Computed values

[DFT (r2SCAN)] Cd2(BO3)(OH)·H2O (P1): splitting of the top two valence bands = 0.46 eV
[DFT (r2SCAN)] MnPd12Au3 (P4/mmm): Js = 0.34 T, Fermi-level spin polarization = -41 %
[DFT (r2SCAN)] TiNb3Se6 (P6322): Ti atomic magnetic moment μ(Ti) = 0.85 μB
[r2SCAN+U+rVV10] Cs2CuVCl6 (P-3m1): energy above hull (E_hull) = 0.0 meV/atom, crystal density = 3.78 g/cm³